First-principles data

formula & symmetry & system & functional & electrical resistivity of a square nanowire 8 nm wide at 300 K (r2SCAN, with any SOC correction) [μΩ cm] \\
\hline
Ti$_{2}$CuAl$_{5}$ & Pmmm, no. 47 & spin-orbit: if heavy & DFT-r2SCAN & 20.1 \\
NaCa$_{2}$C$_{6}$S$_{2}$ & R3m, no. 160 & spin-orbit: if heavy & DFT-r2SCAN & 18.4 \\